DFT results

| compound | space group | functional | result |
|---|---|---|---|
| LiPaSeS2 | P21/m | DFT-r2SCAN | r2SCAN gap without the coupling 0.49 eV |
| Y3Sb2Se | Immm, no. 71 | r²SCAN+rVV10 | states at the Fermi level per eV per atom of its element (Y 4d) 0.45; states at the Fermi level per eV per atom of its element (Sb 5s) 0.003; states at the Fermi level per eV per atom of its element (Sb 5p) 0.087; states at the Fermi level per eV per atom of its element (Se 4p) 0.048 |
| TaCaNaO4 | Cmcm, no. 63 | r²SCAN+SOC | valence spin splitting 0.00 meV; valence spin splitting coefficient α 0.00 eV Å; conduction spin splitting 0.00 meV; conduction spin splitting coefficient α 0.00 eV Å |
| cadmium oxalate | P21/c, no. 14 | DFT-r2SCAN | mean Bader basin volume (Cd) 15.3 Å³; mean Bader basin volume (C) 4.1 Å³; mean Bader basin volume (O) 14.8 Å³ |